Formula	Symmetry	Method	Result
Cs3NaPu2I9	#12	r²SCAN+U	average Bader charge of Cs 0.88 e; average Bader charge of Na 0.87 e; average Bader charge of Pu 1.62 e; average Bader charge of I -0.75 e
Al<sub>2</sub>H<sub>6</sub>K<sub>2</sub>O<sub>7</sub>	Aea2	DFT-r2SCAN	density of states effective mass for electrons 0.48 m0; effective density of states for electrons at T = 300 K 8.4e+18 per cm³; E<sub>CB2</sub> − E<sub>CB1</sub> 1.48 eV; hole effective mass 6.7 m0; valence-band density-of-states effective mass 5.7 m0; effective density of states for holes at T = 300 K 3.4e+20 per cm³
CsF<sub>4</sub>PbTl	I4mm	DFT-r2SCAN	average Bader charge of Cs 0.91 e; average Bader charge of Tl 0.85 e; average Bader charge of Pb 1.56 e; average Bader charge of F -0.83 e
Br<sub>6</sub>Cu<sub>2</sub>NaRb<sub>2</sub>	C2/m	DFT-r2SCAN	T<sub>ord</sub> (mean field) 79 K; Weiss temperature θ<sub>W</sub> 79 K; width of the magnon spectrum 167 meV
Co4NiIn5	P4/mmm	r²SCAN + spin-orbit coupling	m<sub>orb</sub>(Ni) for M ∥ a 0.008 μB; orbital moment of Ni for c-axis magnetisation -0.001 μB
Ca<sub>3</sub>Co<sub>2</sub>Cu<sub>2</sub>P<sub>4</sub>	P-3m1	DFT-r2SCAN	plasma frequency ω<sub>p</sub> 2.58 eV; root mean square (RMS) electron velocity on the Fermi surface 3.07 ×10⁵ m/s; bulk resistivity × electron mean free path 26.2 ×10⁻¹⁶ Ω m²; ω<sub>p</sub>,min 0.51 eV; max. plasma freq. 3.14 eV; best-axis ρλ 18.0 ×10⁻¹⁶ Ω m²
C<sub>2</sub>H<sub>6</sub>AuO<sub>2</sub>PS<sub>2</sub>	P-1	r²SCAN+rVV10 shifted to the HSE06 gap	n(589 nm) nearly ⊥ bc 1.91; RI at 589 nm (vibration direction 18° from b) 1.98; n(589 nm) at 5° from c 2.26
Al<sub>2</sub>GaPt<sub>5</sub>	Pbam	DFT-r2SCAN	worst-axis resistivity scaling figure of merit ρ<sub>0</sub> × λ 22.2 ×10⁻¹⁶ Ω m²